Simulation summary

Within PET-OMAD-S (machine-learned potential), Be$_{2}$Si$_{2}$N$_{3}$Sb (C2) is found to have a lowest optical phonon at the zone centre (negative if imaginary) of 122.5 cm⁻¹.
Within DFT (r2SCAN), AuCuAsO4 (I-4) is found to have a lowest optical phonon at the zone centre (negative if imaginary) of 77.65 cm⁻¹.
Within DFT-PBEsol, InAl$_{4}$As$_{4}$Sb (I$\bar{4}$m2) (fixed GaAl$_{4}$As$_{4}$Sb cell) is found to have a lowest optical phonon at the zone centre (negative if imaginary) of 48.36 cm⁻¹.
VMo$_{3}$ (Immm) was studied in HSE03, where its lowest optical phonon at the zone centre (negative if imaginary) equals 189.7 cm⁻¹.
Ba$_{2}$Pd$_{3}$ (Immm) was studied in DFT (r2SCAN), where its lowest optical phonon at the zone centre (negative if imaginary) equals 60.43 cm⁻¹.
Ti$_{2}$Mo$_{2}$S$_{5}$Se$_{3}$ (P3m1) (shear strain of +1.12% between the [11$\bar{2}$0] and [1$\bar{1}$00] directions) was studied in rVV10, where its lowest optical phonon at the zone centre (negative if imaginary) equals 14.39 cm⁻¹.
Within hybrid DFT (HSE06), manganese (R$\bar{3}$m) (under an applied pressure of 5 GPa) (remark: doubtful: the cells may differ in a second way, such as a distortion that only some of them made, so their differences needn't come from the stated change) is found to have a lowest optical phonon at the zone centre (negative if imaginary) of 18.37 cm⁻¹.
Cs2RbKF4 (P2/m) (on the lattice of Cs2RbTlF4) was studied in HSE12s, where its lowest optical phonon at the zone centre (negative if imaginary) equals 43.91 cm⁻¹.
Within SevenNet-0 (machine-learned potential), Sn$_{2}$ClF$_{5}$ (I4mm) (fixed Pb$_{2}$ClF$_{5}$ cell) is found to have a lowest optical phonon at the zone centre (negative if imaginary) of -33.98 cm⁻¹.
BaOBr (C2/m) was studied in rVV10, where its lowest optical phonon at the zone centre (negative if imaginary) equals 57.63 cm⁻¹.
Within DFT (r2SCAN), ZnAl3 (I4/mmm) is found to have a lowest optical phonon at the zone centre (negative if imaginary) of 145.7 cm⁻¹.
Within hybrid DFT (HSE06), As3BN4 (P-43m) is found to have a lowest optical phonon at the zone centre (negative if imaginary) of -271.3 cm⁻¹.